First-principles data

Crystal & Case & Method & Remark & Core-level Co 2p3/2 binding-energy shift (relative to the substrate's own line) [eV] \\
\hline
clean CoSi$_{2}$(111) surface with Si–Co–Si trilayer termination & surface Co atom (bonded to H and 7 Si; 0.6 Å below the adsorbate-free surface's top heavy atom) beside reacted B2H6 (split into B2H5 (on Co and Si) and H (on Co)), at a coverage of 0.91/nm² & RPBE ΔSCF on r2SCAN+rVV10 geometries & its lab check passed, but had no case like this; other products may be lower & -0.05 \\
Co(0001) (clean surface) & surface Co atom (bonded to H and 9 Co, and to Si of the adsorbate; 0.1 Å above the adsorbate-free surface's top heavy atom; one of 6 alike) beside reacted trisilylamine (split into H8NSi3 (on Co) and H (on Co)), at a coverage of 1.19/nm² & PBEsol ΔSCF on r2SCAN+rVV10 geometries & its lab check passed, but had no case like this; other products may be lower; about the mean of a spin-split line & 0.03 \\